First-principles data

Crystal & System & Theory & Remark & Energy relative to 0.125 perovskite CaTiO3 + 0.875 perovskite CaZrO3 [meV per formula unit] \\
\hline
CaTiO$_{3}$ (perovskite, 8 f.u. cell, 7 Zr in place of Ti) & one quasi-random cell, stress-free & HSE06 on r2SCAN+rVV10 geometries & not checked against measurements & 40.0 \\